Formula  Symmetry  Case  Method  Result
Ba6Ge5N2  Pmmn  -  DFT (r2SCAN)  calculated VBM–CBM gap 0.00 eV
Ba3V4O13  C2/c  (100) facet  DFT (r2SCAN)  ionisation energy 5.97 eV